Computed values

hybrid DFT (HSE06) run on MnH₂C₆O₄S (space group C2/c) finished: calculated energy band gap = 3.84 eV
DFT (r2SCAN) run on V2GaSn2 (space group Cmce) finished: interband contribution to ε2 at 3 eV = 19, interband contribution to ε2 at 5 eV = 16